Computed values

formula; space group; system; method; remark; formation enthalpy [eV per atom]; lab value
Ti2NiAl5; P2, monoclinic; -; GGA-PBE; doubtful: it includes the strain energy of another functional's geometry; -0.23; -
SnSi4Ge5; R3m, rhombohedral; -; GGA-PBE; -; 0.07; -
InGaZnO4; Imma; -; DFT-LDA; doubtful: it includes the strain energy of another functional's geometry; -1.93; -
NbAl5; R-3c; -; PET-OMat-S (machine-learned potential); -; -0.23; -
WC-type niobium mononitride; -; -; DFT-LDA; doubtful: it includes the strain energy of another functional's geometry; -1.58; NbN (phase not stated): formation enthalpy -56.2 kcal/mol (298 K)
CdHgZnTe3; P3m1; -; GGA-PBE; -; -0.35; -
MgHgZnTe3; Cm, monoclinic; -; GGA-PBEsol; -; -0.44; -
In6Al2P7As; P3m1, trigonal; -; r2SCAN+rVV10; doubtful: it includes the strain energy of another functional's geometry; -0.41; -
Cu2PbSiSe4; I-4, tetragonal; -; GGA-PBE; -; -0.26; -
TaNi3; Fm-3m, cubic; -; PET-OMat-S (machine-learned potential); -; -0.18; -
NbWSe2Te2; P-6m2, hexagonal; -; GGA-PBE; doubtful: it includes the strain energy of another functional's geometry; -0.47; -
TiSnTaTe6; -; sheet; PET-OMAD-S (machine-learned potential); -; -0.31; -
SbGa2N2As; I-4m2, tetragonal; -; PBE+D3(BJ); -; 0.26; -
TaSnS4; P-6m2, hexagonal; -; optB88-vdW; -; -0.71; -
Ca11Zn4Fe2As12; C2/m, monoclinic; -; GGA-PBE; -; -0.87; -
RuRhNiAl; F-43m, cubic; -; r²SCAN; doubtful: it includes the strain energy of another functional's geometry; -0.38; -
NbP2; P6/mmm; -; PET-OMAD-S (machine-learned potential); -; 0.00; -
HAsS3; R-3; -; RPBE+D3; doubtful: it includes the strain energy of another functional's geometry; 0.26; -
LiMg2Zn; Fm-3m, cubic; -; PBE+D3(BJ); -; -0.16; -
LaCuAl3; I4mm, tetragonal; -; AM05; -; -0.43; -
NbAsBr; P3m1, trigonal; -; DFT-LDA; doubtful: it includes the strain energy of another functional's geometry; -0.55; -
InAu2Sb3; Imm2, orthorhombic; -; TPSS; doubtful: it includes the strain energy of another functional's geometry; 0.07; -
InGaAl4N6; Cm, monoclinic; -; revPBE; doubtful: it includes the strain energy of another functional's geometry; -0.75; -
In2Al2SbAs3; Pm, monoclinic; -; DFT-LDA; -; -0.26; -